| crystal | symmetry | system | functional | electron affinity [eV] |
|---|---|---|---|---|
| TiHfO4 (001) surface | No. 119 | O termination above Ti, from the bulk band edges | DFT (r2SCAN) | 4.35 |